DFT results

According to ωB97M-V//r2SCAN+rVV10, OH on a Si(100)-(2×1) slab whose dimer atoms each carry one H (adsorbed without dissociation, 0.85/nm²) (remark: not checked against measurements; a bond of the surface opens) has an adsorption energy, defined as E(adsorbate/surface) − E(surface) − E(free adsorbate) of -2.54 eV.

At the r2SCAN + one-dimensional multiphonon theory with HSE06 coupling level, the Hᵢ-V_{Zn} complex in indium gallium zinc oxide (InGaZnO₄) (P2/m, #10) (cation-ordered structure, total magnetic moment 1 μB for q = +2 and 0 μB for q = +1) (remark: one charge would lose its carrier to a band; from an extrapolated curve; depends on where the coupling is taken; such values missed their lab check badly, and real capture can be far faster) shows a hole capture cross section by direct multiphonon emission at 300 K for the defect in charge state +1 of 7.7e-24 cm².

According to r2SCAN+rVV10, orthorhombic antipolar ZrO₂ (space group No. 61, Pbca) containing strontium on 9.38% of its cation sites and charge-balancing oxygen vacancies on 4.69% of its O sites (fully relaxed, single Zr₂₉Sr₃O₆₁ SQS) has an ECN of Sr of 6.6, an average bond length lav of Sr of 2.475 Å, an ECN of Zr of 6.4, an average bond length lav of Zr of 2.135 Å, an ECN of O of 3.2 and an average bond length lav of O of 2.140 Å.

According to PBEsol + a Boltzmann size-effect model, beta-LiAl (Fd-3m) (averaged over orientations, single crystal with fully diffuse surfaces) (remark: not checked against measurements; its bulk resistivity comes from a calculation that missed its lab check) has a resistivity at 295 K for a film thickness of 5 nm of 65.3 μΩ·cm, a resistivity at 295 K for a film thickness of 10 nm of 50.2 μΩ·cm, a resistivity at 295 K for a film thickness of 20 nm of 41.9 μΩ·cm and a resistivity at 295 K for a film thickness of 50 nm of 36.8 μΩ·cm.

According to r2SCAN+rVV10, an individual iridium atom adsorbed on the (111) surface of copper under an equibiaxial compressive strain of 3% (remark: not checked against measurements) has a hopping barrier along the easiest diffusion direction of 0.099 eV.

At the HSE06 level, an O vacancy (charge +1; the missing O was bonded to 4 Zn; nearest metals Zn at 1.8 Å, Zn at 1.9 Å, Zn at 2.4 Å, Zn at 3.0 Å and Zn at 3.1 Å) in gallium zinc oxide (amorphous, 1 Ga per 5 Zn) (remark: not checked against measurements; a learned potential made the glass) shows a relative energy referenced to the average of the two adjacent charge states (if positive, not stable at any Fermi level) of 0.51 eV.

At the scalar-relativistic ωB97M-V level, an isolated pair of neutral P and Xe atoms (lowest electronic state found, classical scattering by the repulsive part of the potential, by centre-of-mass energy) (remark: not checked against measurements) shows a MTCS at 100 eV of 4.72 Å², a MTCS at 300 eV of 2.71 Å², a MTCS at 1000 eV of 1.34 Å² and a MTCS at 3000 eV of 0.632 Å².

According to r2SCAN+rVV10, La-substituted wurtzite Ga₀.₇₅Sc₀.₂₅N (4.17% cation-site substitution) (fully relaxed, single Ga₃₄Sc₁₂La₂N₄₈ SQS) has a mean Z*⊥(N), perpendicular to c of -2.84 e and a mean c-axis Born effective charge of N of -2.97 e.

According to DD-RSH-CAM, Sb_{Se} in α-germanium(II) selenide has a nearest-neighbour Sb–Ge distance, charge state 0 of 2.70 Å, an off-center displacement of Sb (charge state 0) of 0.14 Å, a nearest-neighbour Sb–Ge distance, charge state -1 of 2.68 Å and an off-center displacement of Sb (charge state -1) of 0.19 Å.

At the r2SCAN level, 1/3[21̄1̄0](0001) slip in cadmium(II) selenide (CdSe) (P6₃mc, #186) (shuffle-type slip plane) (remark: not checked against measurements) shows a γus (normal relaxation only) of 500 mJ/m², a fractional slip displacement at the energy maximum, relaxed only along the plane normal of 0.5 and an ideal shear strength (atoms relaxed only normal to the slip plane) of 3.92 GPa.

According to optB88-vdW//r2SCAN+rVV10, the reaction [C4H7O2]* + Hf(NMe2)4 → NMe2* + [C4H7O2]Hf(NMe2)3 (Hf(NMe2)4 = tetrakis(dimethylamido)hafnium) at a full inhibitor layer of butanoic acid (bound by nPrCOOH + OH* → C4H7O2* + H2O; 3.4 per nm²) on amorphous SiO₂ surface bearing 4.1 OH groups per nm² (in-plane cell area 1.45 nm²) (remark: not checked against measurements; an unconfirmed saddle; one patch of a glass that a learned potential made; the slab has a lower form) has an apparent barrier (transition state vs. separated reactants) of 0.31 eV and a ΔE‡ (from the adsorbed state) of 1.49 eV.

At the scalar-relativistic MP2 level, an isolated pair of neutral Be and Ca atoms (lowest electronic state found, head-on collision, by centre-of-mass energy) (remark: not checked against measurements; less sure, as one determinant describes the pair poorly) shows a r_min at 1 eV of 2.433 Å, a r_min at 3 eV of 1.941 Å and a r_min at 10 eV of 1.332 Å.

At the r2SCAN-D4//ωB97X-D3(BJ) level, the gas-phase dissociation MnH(CO)5 → MnH(CO)4 + CO (remark: not checked against measurements) shows a bond cleavage energy at 0 K of 2.08 eV.

At the r2SCAN+rVV10 level, a BN/CuBiP₂Se₆ heterostructure (monolayer on polar monolayer) (√7×√7 BN on the Cu-free side of the 1×1 polar layer, rotated 19°, polar layer strained to match and polarized away from the interface) (remark: not checked against measurements) shows a valence band offset (BN VBM minus polar-layer VBM) of -0.201 eV, a vacuum-aligned VBM of BN (vacuum taken below the polar layer) of -5.928 eV, a CB offset of BN measured from the polar layer's CB edge of 3.593 eV and an energy of the BN conduction band bottom minus the vacuum energy under the polar layer of -0.495 eV.

At the ωB97M-V without VV10//ωB97X-D3(BJ) level, gaseous Mg(iPr-amd)2 (name: bis(N,N'-diisopropylacetamidinato)magnesium) (remark: not checked against measurements) shows a rotationally averaged electronic polarisability in the static limit of 37.3 Å^3.

According to r2SCAN with HSE06 band edges + a polaron self-interaction correction, In_{Si} in disilicon dinitride oxide (Si₂ON₂) (Cmc2₁, #36) (growth conditions chosen to minimise the dopant's formation energy, chemical potentials of 0 eV (In) and -1.69 eV (Si) referenced to the elements) (remark: not converged with the cell's size; not checked against measurements) has a defect formation energy of the 0 charge state for EF at the valence band edge of 4.54 eV.